Task: estimate the r2SCAN result for SrCaTi2Pd4Sb4 [I-4] (temperature: 300).
Answer: κ_L,c(300 K) from DFT (r2SCAN) + phonon BTE 2.54 W/(m K)

Q: What does linear response in r2SCAN give for Zr2Nb5In [P4/mmm]?
A: The λ_ep (r2SCAN) is 1.19.

Task: estimate the r2SCAN result for Nb6HfBaK3Rb3O21 [P1, no. 1].
Answer: crystal density 5.57 g/cm^3, energy relative to competing phases 13 meV per atom and cohesive energy per atom 6.06 eV atom⁻¹

Task: estimate the r2SCAN result for Nd2BiHfO4 [P4/mmm].
Answer: formation energy -3.1 eV atom⁻¹

Task: estimate the r2SCAN result for orthorhombic LiO2.
Answer: bulk modulus 54 GPa

Task: estimate the PBEsol result for the (100) surface plane of Nb-Al-Sn compound Nb6AlSn [Pm-3, no. 200].
Answer: surface energy σ 2.2 J m-2

Task: estimate the r2SCAN result for the (101) surface of Hg2As3P [P21].
Answer: surface energy σ 0.2 J m-2

Q: What does r2SCAN give for NiSc4N3 (nickel scandium nitride) [P4mm, no. 99]?
A: The formation energy is -1.7 eV atom⁻¹.

Q: What does r2SCAN+U with independent particles and HSE06's gap, at 589 nm give for AlCr12Rh7O48 [R3] (gap: HSE06, wavelength: 589, thickness: 30)?
A: The refractive index n at 589 nm (below the direct band gap) is 3.11 and the birefringence at 589 nm (if below the direct band gap) is 0.009.

Q: What does r2SCAN give for Ag2ZnO2 (silver zinc oxide) [P41212, no. 92]?
A: The net magnetic moment μ is 0.0 Bohr magnetons per atom.

Q: What does r2SCAN give for Na2TaNbO4 [P-3m1]?
A: The net magnetic moment μ is 0.0 Bohr magnetons per atom.

Task: estimate the r2SCAN result for SrWMoO7 [P21/c].
Answer: crystal density 5.05 g/cm^3, energy relative to competing phases 52 meV per atom and cohesive energy per atom 6.06 eV atom⁻¹

Task: estimate the Boltzmann equation in r2SCAN+rVV10 result for W2SiS6 [P-3m1, no. 164] (temperature: 300).
Answer: κ_l,avg (300 K, phonon BTE, r2SCAN) 84.96 W/(m K), minimum principal component of κ_ph(300 K) from the BTE at the r²SCAN level 1.21 W/(m K), ratio of the largest to the smallest principal lattice thermal conductivity at 300 K in r2SCAN with van der Waals interactions 104.6, mean phonon Γ/ω (r2SCAN+vdW, 300 K) 0.4 % and fraction of the phonon thermal conductivity carried by interband tunneling at 300 K (r2SCAN BTE) 0.13 %

Task: estimate the r2SCAN result for Sr7LaV4O16 (strontium lanthanum vanadium oxide) [P4mm, no. 99] (remark: the magnetic order is undecided).
Answer: net magnetic moment μ 0.0 Bohr magnetons per atom

Q: What does r2SCAN+rVV10 give for SbAsS3 [P21, no. 4]?
A: The bulk modulus is 15 GPa.

Q: What does r2SCAN+rVV10 give for La3As2Se [Immm, no. 71]?
A: The crystal density is 6.17 g/cm^3, the energy relative to competing phases is -6 meV per atom, the cohesive energy per atom is 5.62 eV atom⁻¹ and the total density of states (TDOS) at E_F is 0.31 per eV per atom.

Q: What does HSE06 give for ZnK4OS2 [P21/c, no. 14]?
A: The computed lowest direct bandgap is 3.16 eV, the crystal density is 2.54 g/cm^3 and the energy relative to competing phases is 86 meV per atom.

Task: estimate the r2SCAN+rVV10 with the gap of HSE06, with independent particles result for BiTaO4 (bismuth tantalum oxide) [C2/c, no. 15].
Answer: highest principal refractive index n_max (λ → ∞) 2.37 and effective single-oscillator energy 7.4 eV

Q: What does r2SCAN give for the (3-2-12) surface plane of K-Cd-Tl-Pb compound K6CdTl6Pb6 [R-3, no. 148] (remark: perhaps lowered by a distortion)?
A: The surface energy σ is 0.2 J m-2.

Task: estimate the r2SCAN result for the Ta-Mo-Tc compound Ta2MoTc2 [Cmmm, no. 65].
Answer: ρ_ph(300 K) along the best-conducting direction (r2SCAN) 4.89 μΩ cm, resistivity ratio of the least conductive to the most conductive direction at the r2SCAN level 1.53, resistivity due to phonon scattering at 77 K, calculated with Ziman's formula 0.66 μΩ cm, temperature coefficient of the phonon-limited resistivity at 300 K in r2SCAN 0.378 % per K, Drude mean free time of electrons at 300 K from the r2SCAN functional 33.6 fs and plasma energy ħω_p (r2SCAN) 5.11 eV

Q: What does G0W0@r2SCAN give for InGe2Te [P-3m1, no. 164] (start: r²SCAN)?
A: The min. E_g^dir (G0W0, r2SCAN start) is 0.53 eV and the r2SCAN-based G0W0 direct–fundamental gap difference is 0.04 eV.

Task: estimate the r2SCAN result for CaOs3PtSb12 [R-3].
Answer: shear modulus of elasticity 66 GPa and elastic modulus 163 GPa

Task: estimate the r2SCAN result for KNaLiP7 [Pbca].
Answer: Debye-averaged speed of sound 1.63 km/s, maximum sound velocity over all directions 4.24 km/s, min. single-crystal sound speed (all directions) 0.90 km/s, polycrystalline acoustic impedance 5.1 MRayl and minimum lattice thermal conductivity at 300 K (Cahill model) 0.37 W/(m K)

Q: What does r2SCAN+rVV10 give for Ti2VO6 (titanium vanadium oxide) [P42/mnm, no. 136]?
A: The crystal density is 4.42 g/cm^3, the energy relative to competing phases is 26 meV per atom and the cohesive energy per atom is 6.66 eV atom⁻¹.